First-principles data

Ru₅Rh₄ (space group I4/mmm) / r2SCAN / free-carrier plasma energy without interband screening: 6.44 eV / lowest bare plasma energy over all polarisations: 6.08 eV / lowest plasmon energy ħω_pl: 9.71 eV / plasmonic figure of merit −ε′/ε″ at 633 nm: 0.79 / solar absorptance α_s (opaque): 18 % / daylight transmittance of a 10 nm film: 7 %